First-principles data

Within PBE+SOC, RbKCl2 (space group P4/mmm) (-0.8% uniaxial strain along [001]) is found to have an energy relative to the unstrained cell of 0.258 meV/atom and a uniaxial stress, positive in tension of -0.356 GPa.
Within PET-MAD-S 1.6 (machine-learned potential), monoclinic Ge2 Pd1 Pt3 Si2 (space group Pm, No. 6) (under biaxial strain of -0.75% in the (010) plane) is found to have an energy relative to the unstrained cell of 0.959 meV/atom and a mean in-plane stress, positive in tension of -1.244 GPa.
Within PET-OMat-S (machine-learned potential), orthorhombic ordered Ta₀.₅Nb₀.₅N (space group Pmma, No. 51) (uniaxial [010] strain of -1%) is found to have an energy relative to the unstrained cell of 1.547 meV/atom and a uniaxial stress, positive in tension of -4.549 GPa.
hexagonal Al1 B5 N6 (space group P6̄2m, No. 189) (uniaxial [11̄00] strain of +1.5%) was studied in PET-MAD-S 1.6+D3(BJ) (machine-learned potential), where its energy relative to the unstrained cell equals 4.406 meV/atom and its uniaxial stress, positive in tension equals 9.907 GPa.
cubic ordered Zn₀.₂₅Cd₀.₇₅Te (space group P4̄3m, No. 215) (uniaxial [110] strain of -3.6%, laterally clamped) was studied in MACE-MPA-0 (machine-learned potential), where its energy relative to the unstrained cell equals 8.667 meV/atom and its uniaxial stress, positive in tension equals -2.261 GPa.
Within GGA-PBEsol, rhombohedral Al2 La1 O6 Y1 (space group R32, No. 155) ((0001)-plane biaxial strain: +1.6%, cell clamped out of plane) is found to have an energy relative to the unstrained cell of 8.132 meV/atom and a mean in-plane stress, positive in tension of 7.638 GPa.
orthorhombic aluminum niobate (AlNbO₄) (space group Pbcn, No. 60) (under biaxial strain of +2.4% in the (001) plane) was studied in SevenNet-0 (machine-learned potential), where its energy relative to the unstrained cell equals 12.59 meV/atom and its mean in-plane stress, positive in tension equals 7.865 GPa.
wurtzite-derived magnesium germanium nitride (uniaxial [010] strain of +2%) was studied in PET-OMat-S (machine-learned potential), where its energy relative to the unstrained cell equals 2.863 meV/atom and its uniaxial stress, positive in tension equals 3.707 GPa.
Within Tersoff (force field), rhombohedral ordered Ge₀.₄Si₀.₆ (space group R3m, No. 160) (sheared by +1.2% between the [112̄0] and [0001] axes) is found to have an energy relative to the unstrained cell of 0.472 meV/atom and a shear stress of 0.600 GPa.
monoclinic Cd1 In2 Se2 Te2 (space group C2, No. 5) (uniaxial [100] strain of -3%) was studied in SevenNet-l3i5 (machine-learned potential), where its energy relative to the unstrained cell equals 4.436 meV/atom and its uniaxial stress, positive in tension equals -1.429 GPa.
monoclinic Au2 Ni5 (space group C2/m, No. 12) (under biaxial strain of -3% in the (001) plane) was studied in EAM (force field), where its energy relative to the unstrained cell equals 12.19 meV/atom and its mean in-plane stress, positive in tension equals -5.479 GPa.
Within SevenNet-0 (machine-learned potential), orthorhombic lithium manganese(III) oxide (LiMnO₂) (space group Fddd, No. 70) ((001)-plane biaxial strain: -2.25%, cell clamped out of plane) is found to have an energy relative to the unstrained cell of 9.681 meV/atom and a mean in-plane stress, positive in tension of -7.636 GPa.
Within PET-OMat-S (machine-learned potential), tetragonal Ba1 Li2 O7 Ta2 (space group I4/mmm, No. 139) (uniaxial [110] strain of +1.5%) is found to have an energy relative to the unstrained cell of 2.024 meV/atom and a uniaxial stress, positive in tension of 3.465 GPa.
orthorhombic Al2 Pb1 S4 (space group Cccm, No. 66) (under biaxial strain of -1% in the (001) plane) was studied in PET-OMat-S (machine-learned potential), where its energy relative to the unstrained cell equals 1.269 meV/atom and its mean in-plane stress, positive in tension equals -0.880 GPa.
Within PET-OMat-S+D3(BJ) (machine-learned potential), orthorhombic ordered WSe₁.₅Te₀.₅ (space group Imm2, No. 44) ((010)-plane biaxial strain: -3.6%, cell clamped out of plane) is found to have an energy relative to the unstrained cell of 38.06 meV/atom and a mean in-plane stress, positive in tension of -8.552 GPa.
Ba2PbHf3O9 (space group P4/mmm) (+0.75% biaxial strain in the (110) plane) was studied in GGA-PBE, where its energy relative to the unstrained cell equals 1.455 meV/atom and its mean in-plane stress, positive in tension equals 2.310 GPa.
orthorhombic Pb1 S4 Sc2 (space group Pnma, No. 62) (under biaxial strain of -1.2% in the (001) plane) was studied in PET-MAD-S 1.6 (machine-learned potential), where its energy relative to the unstrained cell equals 2.423 meV/atom and its mean in-plane stress, positive in tension equals -1.538 GPa.
A freestanding sheet of ordered SnS₀.₅Se₀.₅ (uniaxial strain of +2.4% parallel to the shortest primitive vector, no Poisson relaxation) was studied in SCAN, where its energy relative to the unstrained cell equals 3.551 meV/atom and its uniaxial stress, positive in tension equals 1.009 N/m.
tetragonal ordered Hf₀.₅Zr₀.₂₅Ti₀.₂₅O₂ (space group P4̄2m, No. 111) (under biaxial strain of +1.5% in the (001) plane) was studied in PET-OMat-S (machine-learned potential), where its energy relative to the unstrained cell equals 6.223 meV/atom and its mean in-plane stress, positive in tension equals 5.909 GPa.
orthorhombic Au2 Cu1 Sn3 (space group Cmc2₁, No. 36) (under biaxial strain of +2% in the (001) plane) was studied in PET-OMAD-S (machine-learned potential), where its energy relative to the unstrained cell equals 6.726 meV/atom and its mean in-plane stress, positive in tension equals 2.467 GPa.
Within PET-MAD-S 1.6+D3(BJ) (machine-learned potential), ferroelectric lithium tantalate (space group R3c, No. 161) (uniaxial [112̄0] strain of +0.75%) is found to have an energy relative to the unstrained cell of 0.354 meV/atom and a uniaxial stress, positive in tension of 1.498 GPa.
Within GFN1-xTB (tight binding), trigonal Bi4 Ge1 Te7 (space group P3̄m1, No. 164) (uniaxial [112̄0] strain of +3.6%, laterally clamped) is found to have an energy relative to the unstrained cell of 8.664 meV/atom and a uniaxial stress, positive in tension of 2.496 GPa.
trigonal Ba3 Nb2 O9 Sr1 (space group P3̄m1, No. 164) ((0001)-plane biaxial strain: +3%, cell clamped out of plane) was studied in PET-MAD-S 1.6 (machine-learned potential), where its energy relative to the unstrained cell equals 20.75 meV/atom and its mean in-plane stress, positive in tension equals 6.599 GPa.
Within SevenNet-0 (machine-learned potential), chalcopyrite copper indium diselenide (under biaxial strain of -0.75% in the (001) plane) is found to have an energy relative to the unstrained cell of 0.396 meV/atom and a mean in-plane stress, positive in tension of -0.340 GPa.
Within PET-OMat-S (machine-learned potential), monoclinic Al2 Ga3 In1 N6 (space group Cm, No. 8) (under biaxial strain of +3% in the (001) plane) is found to have an energy relative to the unstrained cell of 20.19 meV/atom and a mean in-plane stress, positive in tension of 8.646 GPa.
Within PET-OMat-S (machine-learned potential), orthorhombic Mo1 Ru3 (space group Imm2, No. 44) (uniaxial [001] strain of +0.75%) is found to have an energy relative to the unstrained cell of 0.887 meV/atom and a uniaxial stress, positive in tension of 2.594 GPa.
A sheet of Sc2PCl2I (+3% biaxial strain in its plane) was studied in PET-OMat-S (machine-learned potential), where its energy relative to the unstrained cell equals 9.046 meV/atom and its mean in-plane stress, positive in tension equals 1.973 N/m.
cubic O6 Sn1 Sr2 Ti1 (space group Fm3̄m, No. 225) (under biaxial strain of -1% in the (001) plane) was studied in GGA-PBEsol, where its energy relative to the unstrained cell equals 3.134 meV/atom and its mean in-plane stress, positive in tension equals -3.771 GPa.
Within r²SCAN, orthorhombic ordered Sn₀.₅Ge₀.₅ (space group Pmma, No. 51) (sheared by +2.25% between the [100] and [010] axes) is found to have an energy relative to the unstrained cell of 1.138 meV/atom and a shear stress of 0.557 GPa.
Within rigid-ion Morse (force field), orthorhombic ordered Sn₀.₅Ge₀.₂₅Si₀.₂₅O₂ (space group Cmmm, No. 65) (under biaxial strain of -1% in the (010) plane) is found to have an energy relative to the unstrained cell of 4.484 meV/atom and a mean in-plane stress, positive in tension of -7.085 GPa.
Within GFN1-xTB (tight binding), GaAl3PSbAs2 (space group Amm2) (+3.6% biaxial strain in the (001) plane, other dimensions held) is found to have an energy relative to the unstrained cell of 23.98 meV/atom and a mean in-plane stress, positive in tension of 4.252 GPa.
Within rev-vdW-DF2, rhombohedral Ba1 C2 F2 O6 Pb2 (space group R3̄m, No. 166) (under biaxial strain of -1.5% in the (101̄0) plane) is found to have an energy relative to the unstrained cell of 2.142 meV/atom and a mean in-plane stress, positive in tension of -1.371 GPa.